Calculated properties

Q: What does LDA give for Si incorporated on the Al sublattice (site 1 of 3) in FeAl6 in Cmcm, #63 (1 in 24) (remark: doubtful: it includes the strain energy of another functional's geometry)?
A: The energy of substitution is 0.25 eV.